{"compound": "a-SiO2 slab with a surface OH concentration of 4.1 per nm²", "system": "reaction (O)2Zr(C5H5)(NMe2)* + H2O → (O)2Zr(C5H5)(OH)* + HNMe2 (co-reactant's ligand exchange; following O-H* + ZrCp(NMe2)3 → O-Zr(C5H5)(NMe2)2* + HNMe2 and then O-H* + O-Zr(C5H5)(NMe2)2* → (O)2Zr(C5H5)(NMe2)* + HNMe2; the grafted Zr is bonded to two O of the surface), periodic cell with a 1.45 nm² cross section", "method": "transition-state theory on HSE06-D3(BJ)//r2SCAN+rVV10", "remark": "r2SCAN+rVV10 missed its lab check on barriers; a higher saddle may lie on the way; one patch of a glass that a learned potential made; the reference surface relaxed to a lower form", "log10 of the rate constant (s⁻¹) for reaction from the adsorbed state at 300 °C": 5.8, "log10 of the rate constant (s⁻¹) for reaction from the adsorbed state at 400 °C": 6.5}